Computed values

When the reaction of SiH2Cl2 with SiHCl3 to form SiH2ClSiCl3 and HCl in the gas phase is calculated with PW6B95-D3(BJ)//ωB97X-D3(BJ) (remark: not checked against measurements), the ΔH_rxn at 298 K is 94.3 kJ/mol.

When the gas-phase reaction Hf(NMe2)3(NiPr2) → HfH(NMe2)3 + iPrN=CMe2 is calculated with ωB97M-V//PBE0-D3(BJ) (remark: not checked against measurements), the enthalpy of reaction at 298 K is 168.6 kJ/mol, the Gibbs free energy of reaction at 298 K and 1 bar is 109 kJ/mol, the Gibbs free energy of reaction at 500 K and 1 bar is 67 kJ/mol and the Gibbs free energy of reaction at 700 K and 1 bar is 25 kJ/mol.

When the gas-phase reaction Rh(EtCp)(cod) → Rh(CH3)(cod) + cyclo[C(CH2)CHCHCHCH] (cod: 1,5-cyclooctadiene) is calculated with CCSD(T)//PBE0-D3(BJ) (remark: not checked against measurements), the enthalpy of reaction at 298 K is 325.6 kJ/mol.

When the gas-phase reaction C6H5NH2 + Si(NH2)(OSiH3)3 → NH3 + Si(OSiH3)3(NHC6H5) (second reactant: a molecular model of an amino group on oxide; surface modeled: silicon oxynitride) is calculated with PBE0-D3(BJ)//ωB97X-D3(BJ) (remark: not checked against measurements), the ΔH_rxn at 298 K is -8.9 kJ/mol.

When the gas-phase reaction SbH2(iBu) → SbH + isobutane is calculated with CCSD(T)//PBE0-D3(BJ) (remark: not checked against measurements), the enthalpy of reaction at 298 K is 62.8 kJ/mol.

When the oxygen-transfer redox reaction WOCl4(g) + CO(g) → WCl4(g) + CO2(g) is calculated with r2SCAN-D4//ωB97X-D3(BJ) (remark: the same calculation in ωB97M-V missed its lab check on transition metals' reaction enthalpies; strong spin-orbit coupling is left out), the ΔH_rxn at 298 K is 29.7 kJ/mol.

We ran CCSD(T)//PBE0-D3(BJ) on the gas-phase reaction SiI3CH2CHCH2 → SiI2CHCHCH2 + HI (remark: not checked against measurements) and found that its enthalpy of reaction at 298 K is 278.5 kJ/mol.

We ran PW6B95-D3(BJ)//ωB97X-D3(BJ) on the reaction of Ga(C2H5)3 with SiH4 to form Ga(C2H5)2(SiH3) and C2H6 in the gas phase (remark: not checked against measurements) and found that its ΔH_rxn at 298 K is -38.8 kJ/mol.

We ran PBE0-D3(BJ)//ωB97X-D3(BJ) on gas-phase ligand exchange between MoO2F2 and Zn(C2H5)2 to form MoO2(C2H5)F and Zn(C2H5)F (remark: not checked against measurements) and found that its ΔH_rxn at 298 K is -3.4 kJ/mol.

When the gas-phase reaction HfI4 + cyclo[NHSiH2NHSiH2] → Hf(NHSiH2NHSiH2I)I3 (second reactant: a molecular model of a silazane ring of two Si; surface modeled: silicon nitride) is calculated with PW6B95-D3(BJ)//ωB97X-D3(BJ) (remark: not checked against measurements; the new group bends back onto the metal, which a surface may not allow; a structure keeps a stray imaginary mode), the ΔH_rxn at 298 K is -96.8 kJ/mol.

When the gas-phase reaction Ti(N(CH3)2)4 → Ti(CH3NCH2)(N(CH3)2)2 + HN(CH3)2 is calculated with PBE0-D3(BJ) (remark: not checked against measurements), the enthalpy of reaction at 298 K is 203.8 kJ/mol and the entropy of reaction at 298 K and 1 bar is 173 J/(mol K).

When the gas-phase reaction ZrCl3(OEt) → ZrCl3(OH) + C2H4 is calculated with r2SCAN-D4//PBE0-D3(BJ) (remark: not checked against measurements), the enthalpy of reaction at 298 K is 80.3 kJ/mol.